Calculated properties

## free-standing (110)-cut membrane of rutile-structured SnO2 (P42/mnm) comprising 4 cationic layers, εxx = εyy = -2%, clean slab
one-shot HSE06 on r2SCAN+rVV10 orbitals and geometries results
remark: this method missed its lab check; the k-mesh can miss a band edge
average bulk-referenced IP of the two surfaces: 9.52 eV

## α-quartz SiO2, Be at the Si position (Be_Si)
DFT-r2SCAN results
remark: the spin is unsure; this charge state isn't settled
local magnetic moment on the Be atom in charge state 0, within its PAW sphere: -0.03 μB

## the reaction RuCl2(CO)2* → RuCl2(CO)* + CO* on Ru(0001) precovered with 9.8 O per nm², 1.02 nm² cell
harmonic transition-state theory on r2SCAN+rVV10//rev-vdW-DF2 results
remark: the same calculation in rev-vdW-DF2 missed its lab check on clean surfaces' barriers; the layer rearranges into a higher form than its reference, and a lower one may exist; the barrier may be too high, as the path starts above the reactants' lowest state
common logarithm of the rate constant of the back reaction in s⁻¹ per site, at 300 °C and unit coverages: 0.0

## C vacancy near the interface of SiO2 on 4H-SiC(11-20), 0.8 Å into the 4H-SiC from interface 2, at a site bonded to 1 O + 3 Si, Fermi level at the VBM of 4H-SiC, against graphite
DFT-HSE06 results
remark: one site in one model; a charge may be bound only by the small cell; an unsure charge correction; not checked against measurements
formation energy (q = -3): 8.39 eV

## OH-terminated m-HfO2(-111) (terminal OH: 2.3 nm⁻², bridging OH: 2.3 nm⁻²), surface O atom (bonded to 2 Hf, and to Hf of the adsorbate; 0.7 Å below the adsorbate-free surface's top heavy atom) beside the adsorbed product of the step (O)2Hf(C5H5)(NMe2)* + H2O → (O)2Hf(C5H5)(OH)* + HNMe2 (earlier: HfCp(NMe2)3 binds at O-H and loses NMe2 as HNMe2, then the grafted group loses NMe2 as HNMe2 to another O-H), surface coverage 0.76 nm⁻²
PBEsol ΔSCF on r2SCAN+rVV10 geometries results
remark: its lab check passed, but had no case like this; the product may have lower forms
O 1s binding energy (referenced to the vacuum level of the adsorbate-free surface, calibrated to one measured line): 535.26 eV
O 1s CLS relative to the substrate component: -0.09 eV

## a-Si3N4 with an areal density of 4.3 per nm² for NH2 and 4.3 per nm² for NH, reaction N-H* + BuCCH → N-(BuCCH·H)* (BuCCH = 1-hexyne), 1.16 nm² periodic slab, gas held at 10 Pa
transition-state theory on optB88-vdW//r2SCAN+rVV10 results
remark: r2SCAN+rVV10 missed its lab check on sticking probabilities; its edge-sharing tetrahedra may be unusually reactive; one patch of a glass that a learned potential made; the slab has a lower form; with estimated vibrations
log10 of the site-normalized net reaction rate in s⁻¹ at 150 °C, with competing channels neglected: -12.3
log10 of the site-normalized net reaction rate in s⁻¹ at 250 °C, with competing channels neglected: -10.3
log10 of the site-normalized net reaction rate in s⁻¹ at 350 °C, with competing channels neglected: -8.8
log10 of the site-normalized net reaction rate in s⁻¹ at 450 °C, with competing channels neglected: -7.8

## gas-phase ion-pair formation e⁻ + BMe3(NCMe) → BMe2(NCMe)⁺ + CH3⁻ + e⁻, NCMe: acetonitrile
B2GP-PLYP-D3(BJ)//ωB97X-D3(BJ) results
remark: not checked against measurements
thermochemical threshold at 0 K: 8.33 eV

## OH-terminated amorphous Al2O3 (7.2 OH nm⁻²), C atom (in CO2; bonded to 2 O, and to O of the surface) of reacted CO2 (turned into CHO3 (with OH from the slab, on Al)), surface coverage 0.90 nm⁻²
HSE06 ΔSCF on r2SCAN+rVV10 geometries results
remark: not checked against measurements; one small patch, and a learned potential made the glass; the surface is metastable, as it has a lower form; other products may be lower; less sure, as electrons probably drifted into a level that the hole pulls down
C 1s BE shift from C with 2 bonded O neighbors in CO2 vapor: -2.13 eV

## gas-phase reaction SiCl(OMe)3 → Si(OMe)3 + Cl
PBE0-D3(BJ) results
DH_298 (bond dissociation enthalpy): 492.6 kJ mol⁻¹
molar reaction entropy Δ_rS_m at 298 K and 1 bar: 149 J/(mol K)

## a-InGaZnO4:H_i, N = 168 atoms, sample 4, EF − E_CBM = 0, with respect to ½H2
DFT-HSE06 results
remark: a learned potential made the glass; not checked against measurements; includes a lasting rearrangement of the glass
minimum E_form over sites (q = -1, hydroxyl next to 2 trapped electrons): 0.09 eV

## fcc Cu(211) with a flat, clean surface, primitive surface cell
LAK + Boltzmann transport results
remark: the same calculation in r2SCAN missed its lab check
complement of the specularity parameter, 1 - p (0 for specular scattering): 0.396
Δρ·d per surface, thick-film limit, averaged over current directions: 4.75 μΩ cm nm
thickness-normalized surface resistivity contribution, Δρ·t per surface, thick film, [01-1] current direction: 3.83 μΩ cm nm
thickness-normalized surface resistivity contribution, Δρ·t per surface, thick film, [1-1-1] current direction: 5.68 μΩ cm nm
degree of diffuse electron scattering 1 - p without relaxation (0 when purely specular): 0.411
(ρ_film − ρ0)·t/2 for a thick film with two identical, totally diffuse surfaces: 12.02 μΩ cm nm

## diamond cubic Si (Fd-3m), C on Si's site next to interstitial F, charge +1, C1 but nearly Cs symmetry, local vibrational mode: the 2nd highest of 4
DFT-r2SCAN results
mode kinetic energy fraction on the defect C: 0.73
mode kinetic energy fraction on the defect F: 0.10
fractional contribution to the mode kinetic energy from a Si neighbour 2.00 Å away from the C of the defect: 0.09
fractional contribution to the mode kinetic energy from a Si neighbour 1.73 Å away from the F of the defect: 0.03
angle between ⟨111⟩ and the displacement of the defect C atom: 18 degrees

## amorphous mixed oxide of indium, gallium and zinc in the atomic proportions 2:1:1, O atom (bonded to 3 In and 1 Ga; 2.75 Å from the defect) at an O vacancy (charge 0; the missing O was bonded to 3 In and 1 Zn; nearest metals Zn at 1.8 Å, In at 1.9 Å, In at 2.1 Å, In at 2.2 Å and In at 3.6 Å)
DFT-r2SCAN results
remark: such values missed their lab check; a learned potential made the glass; includes a lasting rearrangement of the glass
¹⁷O C_Q: -2.81 MHz
η (EFG): 0.68

## reaction MoO(CH3)Cl3* + H* → MoOCl3* + CH4* on the Mo(111) surface
optB88-vdW//rev-vdW-DF2 results
remark: the same calculation in rev-vdW-DF2 missed its lab check; only an estimate, as no saddle converged; a reactant or product has no intact minimum; further bonds break past the saddle
activation energy Ea (reference: reactants adsorbed separately): 0.45 eV

## Co_Al substitution at the CSL Σ5 (310)[001] symmetric tilt boundary in θ CuAl2, replacing aluminum 2.2 Å from the grain-boundary plane, one solute atom for every 0.91 nm²
DFT-r2SCAN results
remark: not checked against measurements
segregation energy E_seg (zero: solute substituting in bulk CuAl2, negative: bound): -0.13 eV

## a-InGaO (In:Ga = 1:2), O atom (neighbours Ga at 1.90 Å (which has 5 O), In at 2.04 Å (6 O), In at 2.07 Å (5 O); 3.62 Å from the defect) at an O vacancy (charge 0; the missing O was bonded to 1 In and 2 Ga; nearest metals Ga at 1.4 Å, Ga at 2.0 Å, In at 2.1 Å, Ga at 3.4 Å and Ga at 3.4 Å)
LAK on r2SCAN geometries results
remark: such values missed their lab check; a learned potential made the glass
¹⁷O C_Q: 3.91 MHz
η (EFG): 0.51

## isolated neutral Al–K atom pair, lowest state found, referenced to the free atoms
scalar-relativistic MP2 results
remark: not checked against measurements
interaction energy ΔE_int at 1.5 Å: 12.82 eV
interaction energy ΔE_int at 1.6 Å: 9.339 eV
interaction energy ΔE_int at 1.8 Å: 5.182 eV
interaction energy ΔE_int at 2 Å: 2.910 eV
interaction energy ΔE_int at 2.2 Å: 1.551 eV
interaction energy ΔE_int at 2.4 Å: 0.733 eV

## an isolated pair of neutral Kr and Lu atoms, lowest electronic state found, the interaction energy over the bare nuclei's repulsion
scalar-relativistic r2SCAN results
remark: not checked against measurements
screening function at an interatomic distance of 0.8 Å: 0.0115
screening function at an interatomic distance of 0.9 Å: 0.00812
screening function at an interatomic distance of 1 Å: 0.00578
screening function at an interatomic distance of 1.1 Å: 0.00419
screening function at an interatomic distance of 1.2 Å: 0.00306
screening function at an interatomic distance of 1.3 Å: 0.00226

## surface reaction SiCH3* → CH3* + Si* on the Ni-terminated δ-Ni2Si(100) surface (axes b < a < c)
r2SCAN+rVV10//rev-vdW-DF2 results
remark: not checked against measurements; the surface itself rearranges
energy of reaction with all species adsorbed separately: 0.52 eV

## bare (001) surface of C54-TiSi2, C atom (bonded to 3 H and Pt; one of 2 alike) of intact adsorbed Pt(MeCp)Me3, surface coverage 0.64 nm⁻²
PBEsol ΔSCF on r2SCAN+rVV10 geometries results
remark: its lab check passed, but had no case like this; the thin slab distorts; the surface is metastable, as it has a lower form; partly dissociated, with a bond stretched by over 18%; at best metastable, as a reacted form is lower
C 1s core-level binding energy relative to EF (calibrated against one experimental peak): 283.36 eV

## amorphous In-Ga-Zn oxide (In:Ga:Zn = 2:1:2), Ga atom (bonded to 4 O at 1.80 to 1.86 Å), defect-free, quenched sample 1
HSE06 on r2SCAN geometries results
remark: such values missed their lab check; a learned potential made the glass
NQCC C_Q for Ga-71: 18.2 MHz

## the reaction Si3H8* → SiH3SiH2* + SiH3* on Co/Si-terminated CoSi2(110)
r2SCAN+rVV10//rev-vdW-DF2 results
remark: the same calculation in rev-vdW-DF2 missed its lab check; a lower path, on which other bonds change too, may exist; it probably has a faster way to split; only an estimate, as no saddle converged; a reactant or product has no intact minimum
transition-state energy relative to the gas-phase reactant: -0.35 eV

## CaHfO3 (perovskite), biaxially strained (001) film, ε = 0%, Pnma structure
DFT-PBEsol results
remark: not checked against measurements; functionals give different space groups
strain energy relative to the unstrained cell: 0.1 meV per formula unit
mean of the two in-plane principal stresses (tension taken as positive): 0.1 GPa

## silver on the Ru sublattice at the Σ3 (112)[1-10] symmetric tilt grain boundary in RuAl with the CsCl structure, 1.15 solute atoms/nm²
DFT-r2SCAN results
remark: the solute's site lies off the boundary plane
minimum Ag-Al distance: 2.65 angstrom
minimum Ag-Ru distance: 2.96 angstrom
silver solute charge by Bader partitioning: -0.98 e
GB expansion along the plane normal, referenced to the clean GB: 0.03 angstrom